PW6B95-D3(BJ)//ωB97X-D3(BJ) predicts that the product complex (PC) for MoH3Cl2 + H2 → MoH4Cl + HCl (protolysis, gas phase) (doublet state) (remark: not checked against measurements) has an enthalpy at 298 K relative to the separated reactants of 114.0 kJ/mol.

PW6B95-D3(BJ)//ωB97X-D3(BJ) predicts that the reactant complex of the gas-phase protolysis TaH3Cp2 + HCl → TaH2Cp2Cl + H2 (singlet) (remark: not checked against measurements) has an enthalpy at 298 K relative to the separated reactants of -30.3 kJ/mol.